Computed values

LiCoO₂(101̄4) on a FeP₂(101) substrate
functional: r2SCAN+rVV10
work of separation: 1.90 J/m²
shortest distance across: 1.75 Å
interface dipole: -0.876 eV

Ni(111) on a Ti₂AlC(0001) substrate
functional: r2SCAN+rVV10
work of separation: 5.41 J/m²
shortest distance across: 2.37 Å

Gd₃NbO₇(010) on a GdTaO₄(001) substrate
functional: r2SCAN+rVV10
work of separation: 1.61 J/m²
shortest distance across: 2.12 Å
interface dipole: 0.00747 eV

Sn(110) on a Ti₃O(101̄1) substrate
functional: r2SCAN+rVV10
work of separation: 3.12 J/m²
shortest distance across: 2.70 Å
contact potential: 1.01 eV